With r2SCAN+rVV10, we obtain for a C atom (in C5H13O2Si; bonded to 3 H and O; one of 2 alike) of the adsorbed product of the step O-H* + Si(nPr)(OMe)3 → O-Si(nPr)(OMe)2* + MeOH on amorphous SiO$_2$ surface with OH at an areal density of 4.1 nm⁻² (coverage 0.69 per nm²) (remark: one small patch, and a learned potential made the glass; the surface is metastable, as it has a lower form; the product may have lower forms) a length of the C–H bond of 1.09 Å, a length of the C–O bond of 1.43 Å and a height relative to the topmost heavy atom of the surface before adsorption of 2.1 Å.